With ωB97X-D3(BJ), we obtain for gaseous SnMe(OH)3⁻ (doublet, anion of: trihydroxo(methyl)tin) a largest O-Sn-O angle of 159 degrees.
Calculations on gaseous SnMe(OMe)3⁻ (doublet, anion of: trimethoxo(methyl)tin) with ωB97X-D3(BJ) yield a largest O-Sn-O angle of 171 degrees.